DFT results

Crystal	Symmetry	Functional	Mean atomic volume [Å³/atom]
rhombohedral PbZn4Te5	R-3m, No. 166	PET-OMat-S (machine-learned potential)	26